Simulation summary

| crystal | space group | system | functional | remark | result |
|---|---|---|---|---|---|
| HF-adsorbed a-HfO2 (10.0 HF/nm², initially bare surface) | - | surface unit cell of 1.20 nm² | rev-vdW-DF2//r2SCAN+rVV10 | a rebuilt layer, which a real surface needn't reach; one patch of a glass that a learned potential made | vacuum level shift relative to the unmodified surface, referenced to the electrostatic potential deep in the slab 0.04 eV |
| the gas-phase dissociative ionization e⁻ + GeH2(NMe2)2 → GeH2(NMe2) + NMe2⁺ + 2 e⁻ | - | - | B2GP-PLYP-D3(BJ)//ωB97X-D3(BJ) | not checked against measurements; a ground state's spin is unsure; the ion is taken intact, though it has a lower isomer | thermodynamic threshold energy at 0 K 11.84 eV |
| dissociative (e,2e) reaction of gas-phase PbF4 leading to neutral PbF3 and the F⁺ ion | - | - | r2SCAN-D4//ωB97X-D3(BJ) | not checked against measurements | thermodynamic threshold energy at 0 K 20.47 eV |
| slab model of the tetragonal Hf0.5Zr0.5O2 (110) surface (P42/nmc, free-standing, 6 cation layers) | - | indexed on a 3.6 × 3.6 × 5.2 Å cell, Hf and Zr in alternate planes, with 1 × (3 O replaced by 2 N) on each face per 26 Å² cell | r2SCAN+rVV10 | not checked against measurements; the film left that phase as it relaxed, and what it became depends on the search; the k-mesh can miss a band edge | ionization potential (IP) at the face with the higher vacuum level 6.93 eV; ionisation energy on the lower-vacuum-level side 6.88 eV; EA (higher-vacuum-level surface) 3.45 eV; electron affinity relative to the lower of the film's two vacuum levels 3.40 eV; calculated energy gap (counting any surface states) 3.48 eV |
| reaction Ta((CH3)3CN)(N(CH3)2)N* → Ta((CH3)3CN)(N(CH3)2)* + N* on N-terminated ε-TaN(10-11) | - | - | RPBE//rev-vdW-DF2 | - | energy barrier for the surface reaction from the adsorbed initial state 0.97 eV |
| OH-terminated amorphous SiO2 (4.1 OH nm⁻²) | - | etch step (*O)2Si(OH)2 + H2O(g) → (*O)Si(OH)3 + *OH (H2O breaking the Si-O back bond; once the site has reacted with 1 H2O), Si site with initial Si-O bond lengths of 1.62, 1.63, 1.63 and 1.64 Å, cleavage of the 1.63 Å bond, 1.45 nm² surface cell | HSE06-D3(BJ)//r2SCAN+rVV10 with a CCSD(T) cluster correction | r2SCAN+rVV10 missed its lab check on barriers; a higher saddle may lie on the way; one patch of a glass that a learned potential made; one site of one small amorphous model; the surface is metastable, as it has a lower form | E_act (adsorbed reactants → TS) 1.94 eV; transition-state energy minus the sum of the isolated reactant energies 1.23 eV; energy barrier for the reverse reaction 1.61 eV |
| MoC | P-6m2 | dissolved Al, rich limits set by the pure elements or spontaneous vacancies, ignoring other compounds | PBEsol on r2SCAN geometries | not checked against measurements | activation energy for interstitial diffusion at equilibrium under Mo-rich conditions, referenced to the most stable site 4.46 eV; activation energy for interstitial diffusion at equilibrium under C-rich conditions, referenced to the most stable site 4.91 eV |
| amorphous Al2O3 surface with an OH density of 7.2 nm⁻² | - | reaction O-H* + MoF6 → O-MoF5* + HF at a full inhibitor layer of acetic acid (bound by AcOH + OH* → C2H3O2* + H2O; 5.4 per nm²), less one molecule per cell,, 1.11 nm² surface unit cell | HSE06-D3(BJ)//r2SCAN+rVV10 | not checked against measurements; one patch of a glass that a learned potential made; the reference layer relaxed to a lower form; the slab has a lower form | transition-state level, with the zero of energy at the separated reactants 1.37 eV; surface reaction barrier starting from the adsorbed state 1.91 eV; change in transition-state energy due to the inhibitor (inhibited − uninhibited, most favorable site on each) 2.64 eV; ΔE, separated reactants → adsorbed products -0.26 eV; reaction energy between isolated reactants and isolated products 0.13 eV |
| gaseous Si(OH)(CH3)3 | - | - | ωB97X-D3(BJ) | - | net dipole moment 1.38 D |
| elementary step Co(CH3N(CH3)CH2CHN(CH3)CH3)(ads) → Co(ads) + CH3N(CH3)CH2CHN(CH3)CH3(ads) on the Co(0001) surface | - | - | harmonic transition-state theory on rev-vdW-DF2 | this method missed its lab check on barriers | log10(k1/s⁻¹), forward step, T = 200 °C 3.6; log10(k1/s⁻¹), forward step, T = 300 °C 5.2; log10(k1/s⁻¹), forward step, T = 400 °C 6.4; base-10 logarithm of the per-site reverse rate constant in s⁻¹ at 300 °C and unit coverages 6.5 |
| MoN | Pnma, No. 62 | migration of the H interstitial, without tunneling correction, fastest diffusion direction [010] | r2SCAN+rVV10 + harmonic transition-state theory on rescaled r2SCAN geometries and vibrations | not checked against measurements; most of the impurity would be trapped at vacancies, so a measured diffusivity would be lower | log10 diffusivity (m²/s, T = 100 °C) -14.3; log10 diffusivity (m²/s, T = 400 °C) -10.5; log10 diffusivity (m²/s, T = 800 °C) -8.8; activation energy for diffusion from the Arrhenius slope at 400 °C 0.62 eV; log10 D0 (D0 in m²/s, T = 400 °C) -5.9 |
| beta-Si3N4 | P63/m | Mg on Si's site next to Si on N's site, charge +1, Cs symmetry | PBEsol at r2SCAN's lattice | - | minimum Si-N bond distance at the defect site 1.901 angstrom |
| BF + Cl channel of gas-phase BFCl dissociation | - | - | CCSD(T)//ωB97X-D3(BJ) | not checked against measurements | BDE at 0 K 2.70 eV |
| near-interfacial V_O in an amorphous HfO2/Al2O3 bilayer, both layers amorphous | - | 0.9 Å into the amorphous Al2O3 from interface 1, total charge 0, reaction: the O vacancy + H2 → 2 H on its cations | HISS | one path at one site in one model; the products have a lower arrangement; not checked against measurements | FS energy referenced to the separated reactants, neutral site and gas-phase H2 -0.51 eV |
| amorphous InGaZnO4 (a-InGaZnO4) | - | Zn atom (bonded to 4 O and 1 H; to 5 O without the defect; 1.68 Å from the defect) at interstitial H (charge -1; as H on metal; nearest metals Zn at 1.6 Å, Zn at 1.7 Å, In at 3.2 Å, In at 3.2 Å and Ga at 3.3 Å) | HSE06 on r2SCAN geometries | such values missed their lab check; a learned potential made the glass; usually not the lowest form at this charge | ⁶⁷Zn quadrupolar coupling constant C_Q 17.3 MHz |
| gas-phase reaction MoO(NH2)4 → MoO(NH2)3 + NH2 | - | - | ωB97M(2)//PBE0-D3(BJ) | not checked against measurements | bond-breaking enthalpy at 298 K 223.9 kJ mol⁻¹ |
| clean TiN (100) facet | - | reaction Ru(PhEt)(Et-chd) → Ru(PhEt)* + Et-chd* (Ru(PhEt)(Et-chd) = (1-ethyl-1,4-cyclohexadiene)(ethylbenzene)ruthenium) at a full inhibitor layer of butanethiol (bound by BuSH → C4H9S* + ½ H2; 5.6 per nm²), less one molecule per cell,, 1.78 nm² supercell, gas pressure 10 Pa | transition-state theory on r2SCAN+rVV10 | not checked against measurements; a structure isn't fully relaxed; from a constrained structure, not a true saddle; the final products' energy is unknown; the reference layer relaxed to a lower form; with estimated vibrations | lg(r_net / s⁻¹) per site, competing pathways excluded, T = 150 °C -49.7; lg(r_net / s⁻¹) per site, competing pathways excluded, T = 250 °C -40.5; lg(r_net / s⁻¹) per site, competing pathways excluded, T = 350 °C -34.2 |
| 5-layer stack of MoS2 in AbA BaB CbC BcB CbC stacking | - | stacking order: bottom → top, anions: uppercase | optB86b-vdW | not checked against measurements | VBM energy with the top-side vacuum level set to zero -5.492 eV; E_CBM − E_vac (top side) -4.527 eV |
| Ag | Fm-3m, No. 225 | vacancy-mediated Ag self-diffusion jump, jump vector (0, 0.5, 0.5) in fractional coordinates, jump length 2.9 Å | r2SCAN + a wind-force scattering model | this method missed its lab check | wind effective charge–resistivity product K for current along the hop direction (negative if the atom is pushed with the electrons) -57 micro-ohm cm |
| Al2Pt | Fm-3m, No. 225 | F_i defect, ground-state configuration, F adjacent to 2 Al and 1 Pt, F2 gas as the F reservoir | r2SCAN+rVV10 on rescaled r2SCAN geometries | not checked against measurements; a lower, broken-up form of the interstitial isn't counted | solution energy without ZPE correction -1.84 eV; ΔE_sol (with r2SCAN ZPE correction) -1.82 eV |
| amorphous In-Ga-Zn-O (In:Ga:Zn = 5:1:3) | - | O atom (bonded to 2 In, 1 Ga and 1 Zn; 2.84 Å from the defect) at interstitial H (charge +1; as a hydroxyl; nearest metals Zn at 2.2 Å, Ga at 2.5 Å, In at 2.7 Å, In at 2.7 Å and In at 2.7 Å) | DFT-r2SCAN | such values missed their lab check; a learned potential made the glass; the structure isn't a minimum in HSE06 | C_Q(¹⁷O) 2.77 MHz; quadrupolar asymmetry 0.16 |
| bare Ta(110) | - | ordered monolayer of the carboxylic acid C9H18O2 (R-COOH → RCOO* + ½ H2, R = octyl), 5.21 molecules per nm², 2 per cell | rev-vdW-DF2 | this kind of calculation missed its lab check; such changes were mostly too negative; a carboxylate has bent over, and binds through its carbon too | coating-induced work function change -1.61 eV |
| bare Ru(0001) | - | intact adsorbed Ti(NMe2)4, coverage 0.99 per nm² | r2SCAN on r2SCAN+rVV10 geometries | - | surface work function in the presence of the adsorbate 3.19 eV |
| Ca atom dissolved interstitially in amorphous Si4O5N2 | - | charge state 0, averaged over the lowest-energy site in each cell | DD-PBE0 on r2SCAN geometries | not checked against measurements; a learned potential made the glass | incorporation energy relative to an isolated Ca atom -3.72 eV |